First-principles data

When one He atom in ZrSiO4 with an amorphous structure (transition state, bottleneck of one cell, ring atoms: 3 Zr, 4 Si and 7 O, center to nearest atom of unperturbed glass: 1.59 Å, shortest contact: 2.08 Å for He–O) is calculated with r2SCAN+rVV10 (remark: a learned potential made the glass), the harmonic wavenumber of the guest with the glass held still (highest mode) is 730 cm-1 and the harmonic wavenumber of the guest with the glass held still (2nd highest mode) is 240 cm-1. When MoF6 adsorbed on Mo(321) precovered with 10.8 H per nm² (1.11 nm² cell) is calculated with rev-vdW-DF2 (remark: this method missed its lab check on clean surfaces; an adsorbed state may be short-lived; a ligand has nearly left the adsorbed molecule), the adsorption energy (negative if bound) is -2.52 eV. We ran PBE0-D3(BJ) on the gas-phase reaction SeCl(NEt2) → SeCl + NEt2 (remark: not checked against measurements) and found that its bond dissociation enthalpy at 298 K is 222.3 kJ/mol and its reaction entropy at 298 K and 1 bar is 172 J/(mol K). We ran DLPNO-CCSD(T)/CBS//B3LYP-D4 plus ωB97M-V/SMD solvation on Si-Si bond cleavage in SiH(SiH3)2-SiH3 (a cluster model of silicon) by HF in aqueous solution (3 extra explicit H2O, [etchant] = 1 M, direct route, no adduct) (remark: this method missed its lab check; the change with temperature is unreliable) and found that its log10 of the Eyring rate per bond in s⁻¹ (80 °C, 1 mol/L of etchant) is -8.4.